Computed values

compound & symmetry & method & result \\
\hline
HfZrN2Se & P-6m2 & DFT-r2SCAN & mass per unit volume 8.27 g/cm^3; energy relative to competing phases 1 meV per atom; E_coh per atom 6.72 eV per atom \\
HgBe₃Te₄ (mercury beryllium telluride) & I-42m & DFT-r2SCAN & high-frequency dielectric constant ε∞ 8.16; lowest optical phonon frequency ω_opt(Γ) 55 cm^-1; top of the phonon spectrum at Γ with the LO–TO correction applied 486 cm^-1; 1/ε∞ − 1/ε_0 0.0314 \\